DFT results

Compound & Case & Functional & B-F distance (bond that the reaction forms) [Å] & B-F Mayer bond order (bond that the reaction forms) \\
\hline
intermediate in the gas-phase exchange of ligands between WOF$_4$ and BCl$_3$ to give WOClF$_3$ and BCl$_2$F & singlet, with both the old and the new bonds & ωB97X-D3(BJ) & 1.57 & 0.61 \\